hybrid DFT (HSE06) predicts that Hf on Y's site next to Zr on Y's site in cubic Y2O3 in Ia-3 (charge +1, spin 1/2, on the Y site with 6 O at a mean 2.28 Å and the Y site with 6 O at a mean 2.28 Å, about C1 symmetry, nucleus: Y with 6 O at 2.23 to 2.44 Å, 3.82 Å from the atom with the most spin) (remark: hardly checked against measurements for such a metal; the isotropic part lacks core polarization) has a ⁸⁹Y principal hyperfine coupling constant (smallest in magnitude) of -16.7 MHz, a ⁸⁹Y principal hyperfine coupling constant (intermediate in magnitude) of -18.0 MHz and a largest-magnitude principal value of the ⁸⁹Y hyperfine tensor of -25.2 MHz.